formula & case & functional & remark & O 1s BE shift (initial state only) vs. mean O BE of the defect-free film [eV] & initial-state O 1s core-level binding energy shift relative to the same atom in the defect-free structure [eV] \\
\hline
amorphous InGaZnO4 & O atom (bonded to 1 In, 2 Ga and 1 Zn; 2.61 Å from the defect) at interstitial H (charge -1; as H on metal; nearest metals Zn at 1.7 Å, In at 1.9 Å, Zn at 2.4 Å, In at 3.1 Å and Ga at 3.5 Å) & r2SCAN & not checked against measurements; a learned potential made the glass; usually not the lowest form at this charge; without the cell's charged background, about 0.2 eV higher per unit of positive charge; with the core hole its sign may differ & 0.20 & -0.33 \\